DFT results

Q: What does DFT (PBEsol) give for PdAgO3 (Cmmm) (remark: doubtful: the average over energy may be far from the value at the Fermi level itself, and can even change the other way)?
A: The density of states within about 0.4 eV of the Fermi energy is 0.402 states/eV per atom.

Task: estimate the r2SCAN+SOC result for Sn2Pt9Hf (P4/mmm, no. 123).
Answer: density of states within about 0.4 eV of the Fermi energy 0.298 states/eV per atom

Q: What does DFT (PBEsol) give for Yb3Si5 (P31m)?
A: The density of states within about 0.4 eV of the Fermi energy is 3.202 states/eV per atom.

Q: What does HSE06 hybrid DFT give for a neutral Cu vacancy in Y3CuO (Cmcm) (30-atom cell)?
A: The density of states within about 0.4 eV of the Fermi energy is 0.639 states/eV per atom.

Q: What does rVV10 give for Sn substituting for Sb (site 2 of 2) in AuSb4Te7 (P-3m1) (1 in 12)?
A: The density of states within about 0.4 eV of the Fermi energy is 0.456 states/eV per atom.

Q: What does TM give for Zr substituting for Ti in Ti2ZnSn (I4/mmm) (1 in 18)?
A: The density of states within about 0.4 eV of the Fermi energy is 0.783 states/eV per atom.

Task: estimate the OFR2 result for Al3PtRu4Ti2 (R3m, no. 160).
Answer: density of states within about 0.4 eV of the Fermi energy 0.366 states/eV per atom

Q: What does r2SCAN meta-GGA give for TiCoSi (Pnma)?
A: The density of states within about 0.4 eV of the Fermi energy is 0.711 states/eV per atom.

Task: estimate the r2SCAN+SOC result for IrBaGe (P213, no. 198).
Answer: density of states within about 0.4 eV of the Fermi energy 0.599 states/eV per atom

Q: What does HSE06 hybrid DFT give for Co2RhFeN (P2/m, no. 10)?
A: The density of states within about 0.4 eV of the Fermi energy is 0.267 states/eV per atom, the spin polarisation in the vicinity of the Fermi level is -68.43 % and the largest atomic spin magnetic moment is 3.284 μ_B.

Task: estimate the r2SCAN meta-GGA result for the neutral point defect Va_Mg in Ga4V2Mg (I4/mmm, no. 139) (28-atom simulation cell).
Answer: density of states within about 0.4 eV of the Fermi energy 0.503 states/eV per atom

Q: What does r2SCAN+rVV10 give for the point defect Fe_Ru in layered perovskite RuSr2O4 (1 of 5 replaced) (remark: doubtful: the average over energy may be far from the value at the Fermi level itself, and can even change the other way)?
A: The density of states within about 0.4 eV of the Fermi energy is 0.172 states/eV per atom and the spin polarisation in the vicinity of the Fermi level is -88.50 %.

Q: What does optB86b-vdW give for Ga2AuLa (R-3m, no. 166)?
A: The density of states within about 0.4 eV of the Fermi energy is 0.481 states/eV per atom.

Task: estimate the DFT (PBEsol) result for WTa3As4 (Cc, no. 9).
Answer: density of states within about 0.4 eV of the Fermi energy 0.417 states/eV per atom and energy relative to the composition-weighted average of WAs and TaAs in their Pnma forms -5.814 meV per atom

Q: What does DFT-LDA give for AlCo2FeC (P2/m, no. 10)?
A: The density of states within about 0.4 eV of the Fermi energy is 1.007 states/eV per atom, the spin polarisation in the vicinity of the Fermi level is -13.08 % and the largest atomic spin magnetic moment is 0.268 μ_B.

Q: What does MS1 give for NbPd6Sn (P4/mmm)?
A: The density of states within about 0.4 eV of the Fermi energy is 0.499 states/eV per atom.

Q: What does r2SCAN+SOC give for the neutral point defect V_Zn in ZnPt2MgBa (I-4m2, no. 119) (25-atom simulation cell)?
A: The density of states within about 0.4 eV of the Fermi energy is 0.344 states/eV per atom.

Q: What does r2SCAN+SOC give for W substituting for Sc (8-fold site) in Sc4Pt3Ag (R-3m) (1 in 16)?
A: The density of states within about 0.4 eV of the Fermi energy is 0.636 states/eV per atom.

Task: estimate the r2SCAN meta-GGA result for Ru substituting for Ir in IrCoNi2Al4 (R-3m) (1 in 4).
Answer: density of states within about 0.4 eV of the Fermi energy 0.317 states/eV per atom, spin polarisation in the vicinity of the Fermi level -10.83 %, M_tot per cell 8.055 μ_B and largest atomic spin magnetic moment 1.262 μ_B

Task: estimate the r2SCAN meta-GGA result for the neutral point defect C_i in ZnPtSc (P31m, no. 157) (27-atom simulation cell).
Answer: density of states within about 0.4 eV of the Fermi energy 0.560 states/eV per atom

Q: What does vdW-DF-cx give for the neutral point defect V_Ge in NbTi2Ge2 (P4/mbm, no. 127) (40-atom simulation cell)?
A: The density of states within about 0.4 eV of the Fermi energy is 0.656 states/eV per atom.

Q: What does DFT-LDA give for Y3Ag2Al (C2/m)?
A: The density of states within about 0.4 eV of the Fermi energy is 0.844 states/eV per atom.

Task: estimate the AM05 result for In3Au4Sb3 (P3m1, no. 156).
Answer: density of states within about 0.4 eV of the Fermi energy 0.405 states/eV per atom

Q: What does r2SCAN+rVV10 give for the point defect Mn_In (site 1 of 2) in InSb (Cmcm, no. 63) (8.33% Mn substitution)?
A: The density of states within about 0.4 eV of the Fermi energy is 0.367 states/eV per atom, the spin polarisation in the vicinity of the Fermi level is -0.67 %, the M_tot per cell is 4.658 μ_B and the largest atomic spin magnetic moment is 4.635 μ_B.

Task: estimate the DFT (PBEsol) result for the neutral point defect V_Al in AlCu2Ni3 (P-3, no. 147) (36-atom simulation cell).
Answer: density of states within about 0.4 eV of the Fermi energy 1.031 states/eV per atom, spin polarisation in the vicinity of the Fermi level -16.73 %, M_tot per cell 3.018 μ_B and largest atomic spin magnetic moment 0.251 μ_B

Q: What does rVV10 give for the point defect Ta_In in Bi2Te3-type In2Te3 (12.5% Ta substitution)?
A: The density of states within about 0.4 eV of the Fermi energy is 0.395 states/eV per atom.

Q: What does DFT (PBEsol) give for Ti2HfZr3Ge2P (Amm2, no. 38)?
A: The density of states within about 0.4 eV of the Fermi energy is 0.476 states/eV per atom and the energy relative to the composition-weighted average of Zr3Ti3Ge2P and Zr3Hf3Ge2P in their P-62m forms is 8.042 meV per atom.

Task: estimate the DFT (PBEsol) result for the neutral point defect V_Ir in CoRh9Ir2 (P4/mmm, no. 123) (48-atom simulation cell) (remark: not the ground state).
Answer: density of states within about 0.4 eV of the Fermi energy 1.291 states/eV per atom, spin polarisation in the vicinity of the Fermi level -1.35 %, M_tot per cell 8.278 μ_B and largest atomic spin magnetic moment 1.732 μ_B

Q: What does r2SCAN meta-GGA give for the neutral point defect Ag_i in AgPd3Ca2As4 (P-4m2, no. 115) (40-atom simulation cell)?
A: The density of states within about 0.4 eV of the Fermi energy is 0.335 states/eV per atom.

Task: estimate the DFT (PBEsol) result for Sb substituting for Ir in IrAl3 (P63/mmc) (12.5% Sb).
Answer: density of states within about 0.4 eV of the Fermi energy 0.277 states/eV per atom

Task: estimate the r2SCAN meta-GGA result for the point defect Pb_As in Pd7MgSb2As2 (C2/m, no. 12) (1 of 8 replaced).
Answer: density of states within about 0.4 eV of the Fermi energy 0.427 states/eV per atom

Task: estimate the DFT-LDA result for quadruple perovskite Mn7BiO12 (Cm, no. 8).
Answer: density of states within about 0.4 eV of the Fermi energy 0.250 states/eV per atom, spin polarisation in the vicinity of the Fermi level 40.54 % and largest atomic spin magnetic moment 4.059 μ_B